Computed values

We ran DFT (r2SCAN) on CaH₂F₄ (#70) and found that its net magnetic moment is 0.00 μB/atom.